DFT results

With r²SCAN, we obtain for a random alloy of Fe2Mn0.75V0.25Al (I4/mmm) (remark: The cell didn't keep the structure that is given, since it was strained by 11%, so its values are those of a distorted form) a mean lengths of the given structures bonds (Fe–Mn) of 2.66 Å, a mean lengths of the given structures bonds (Fe–V) of 2.65 Å, a mean lengths of the given structures bonds (Mn–Al) of 2.57 Å and a mean lengths of the given structures bonds (V–Al) of 2.59 Å.
With r2SCAN with HSE06 band edges, we obtain for a Li interstitial in orthorhombic-I zirconia (remark: further charges may be stable) a transition level above valence band (+1/0) of 4.91 eV and a transition level below conduction band (+1/0) of 0.46 eV.
Calculations on a random alloy of HgxMn1−xSe (x = 0.25) (F-43m) with r2SCAN+rVV10 yield a mean sizes of spin moments in atomic spheres (Mn) of 4.23 μB.
With r2SCAN with HSE06 band edges, we obtain for Sb on the Ag site in AgK2O9Sb3 (Pn-3) (remark: further charges may be stable) a zero phonon line (hole capture at charge +1) of 1.47 eV, a relaxation energy (hole capture at charge +1) of 0.86 eV, a mean phonon energy (hole capture at charge +1) of 49 meV, a lower bound on the Huang Rhys factor (hole capture at charge +1) of 17.5, a classical barrier to nonradiative capture (hole capture at charge +1) of 0.11 eV and an emission peak if radiative (hole capture at charge +1) of 0.61 eV.
With r²SCAN, we obtain for a dilute Mn solute in CaZn2 (P63/mmc) (remark: it replaces Zn; with a chemical potential of -0.34 eV for the replaced atom) a heat of solution from its element of 0.17 eV.
With r2SCAN with HSE06 band edges, we obtain for a Zr vacancy defect in Ca3HfN6Zr2 (C2/m) (optimal growth conditions for forming the defect) (remark: further charges may be stable) a formation energy with Fermi level in mid gap of 6.30 eV.
Calculations on the (11-1) surface of Fe6Ga5 (C2/m) (ending in half a plane of Ga over Ga, Fe, Ga, Fe, 2 Ga and Fe) with r²SCAN yield a work function of 4.36 eV.
Calculations on Be on the Ga site neighboring As on the N site in alpha-gallium nitride with HSE06 (remark: As_N–Be_Ga(+4) can rearrange into a lower defect; As_N–Be_Ga(+4) has rearranged away from the named sites; As_N–Be_Ga(+4) may not be converged; As_N–Be_Ga can rearrange into a lower defect) yield a binding energy (positive if they attract) (As_N(+1) + Be_Ga(0) + 3 h⁺ → As_N–Be_Ga(+4)) of 2.62 eV.
With r2SCAN with HSE06 band edges, we obtain for an O self-interstitial in gahnite (zinc aluminate) a transition level above valence band (+1/0) of 1.05 eV, a transition level below conduction band (+1/0) of 4.94 eV, a transition level above valence band (-1/-2) of 4.52 eV and a transition level below conduction band (-1/-2) of 1.47 eV.
With r²SCAN, we obtain for the (10-11) surface of KLuS2 (R-3m) (ending in half a plane of K over S) a tensile surface stress averaged over directions of 0.5 N/m.
With r2SCAN+U, we obtain for a random alloy of Sr3V0.25Ti1.75O7 (I4/mmm) a mean sizes of spin moments in atomic spheres (V) of 0.75 μB.
With r2SCAN+rVV10 with HSE06 band edges, we obtain for Cl on S's site in P2TeS6 (R3) (site 9b at -0.01 0.31 0.97) a unpaired electrons (charge +1) of 0.00, a unpaired electrons (charge 0) of 1 and a unpaired electrons (charge -1) of 0.00.
Calculations on the Cl5CoCs3 (101) surface (I4/mcm) (half a plane of Cl termination above Cl and Cs, from the bulk band edges) with HSE06 yield an ionization energy of 7.33 eV.
With r2SCAN+rVV10 with HSE06 band edges, we obtain for Sb vacancy in orthorhombic BiSbSe3 (Pnma) (in the growth that favours it most) (remark: further charges may be stable) a formation energy with Fermi level in mid gap of 1.13 eV.
With r²SCAN, we obtain for the (110) facet of Ca2Ta2O7 (calcium pyrotantalate) (C2/m) (O termination above O and Ca) a theoretical gap at face of 4.57 eV.
Calculations on the Al20LaV2 (111) surface (Fd-3m) (La termination above 3 Al and, on the other side, 3 Al termination above 3 Al and 6 Al) with r²SCAN yield a mean surface energy of 1.10 J/m² and a mean tensile surface stress averaged over directions of 2.2 N/m.
With r2SCAN with HSE06 band edges, we obtain for N on S's site in BaLa2ZnS5 (I4/mcm) (site 16l at 0.15 0.65 0.36) a transition level above valence band (+2/+1) of 0.57 eV, a transition level below conduction band (+2/+1) of 1.76 eV, a transition level above valence band (+1/-1) of 0.81 eV and a transition level below conduction band (+1/-1) of 1.52 eV.
With r²SCAN, we obtain for the (211) surface of RhP3 (Im-3) (ending in 2 Rh over P) a work function of 4.29 eV.
With DD-RSH-CAM, we obtain for a Se vacancy defect in BrCuHgSe (Pmma) (remark: further charges may be stable) a transition level above valence band (0/-2) of 2.50 eV and a transition level below conduction band (0/-2) of 0.05 eV.
With r2SCAN with HSE06 band edges, we obtain for an O vacancy defect in O6ScY3 (R-3) (18f site, fractional coordinates 0.03, 0.21, 0.4) (remark: further charges may be stable) a transition level above valence band (+2/+1) of 3.14 eV, a transition level below conduction band (+2/+1) of 3.07 eV, a transition level above valence band (+1/0) of 4.23 eV, a transition level below conduction band (+1/0) of 1.98 eV, a transition level above valence band (0/-1) of 5.65 eV and a transition level below conduction band (0/-1) of 0.57 eV.
With PBE0, we obtain for Zn on the In site neighboring Zn on the In site in cubic indium oxide (remark: the host may rearrange around Zn_In–Zn_In(+1); the host may rearrange around Zn_In(+1)) a binding energy (positive if they attract) (Zn_In(0) + Zn_In(+1) → Zn_In–Zn_In(+1)) of 1.46 eV.
Calculations on As on the Al site in AgAl3As2Te2 (P-4m2) (2f site at (0.5, 0.5, 0.28)) with r2SCAN+rVV10 with HSE06 band edges (remark: further charges may be stable) yield a transition level above valence band (0/-2) of 1.19 eV and a transition level below conduction band (0/-2) of 0.34 eV.
With r2SCAN with HSE06 band edges, we obtain for Ga on the Si site in 4H-silicon carbide (Wyckoff position 2b at (1/3, 2/3, 0.25)) (remark: further charges may be stable) a unpaired electrons (charge 0) of 1 and a unpaired electrons (charge -1) of 0.00.
Calculations on the (10-11) facet of RbMgCl3 (rubidium magnesium chloride) (P63/mmc) (Cl (out of RbCl) termination above Mg, 2 Cl, Mg, RbCl3, Mg, 2 Cl, Mg, RbCl and RbCl3, from the bulk band edges) with r2SCAN+rVV10 yield an ionization energy of 7.50 eV.